First-principles data

RPBE run on interfacial B at coincident Rh(111)/TiN(001), A = 1.00 nm² per solute, coincidence lattice of 16:11 surface meshes, azimuthal rotation 4.3°, TiN strained by 2.4% and -0.8% (remark: the same calculation in r2SCAN missed its lab check; an idealized interface, with no sites tried inside the TiN) finished: Rice-Wang change in the work of separation per solute atom (negative if embrittling) (solute on the Rh fracture surface) = 0.75 eV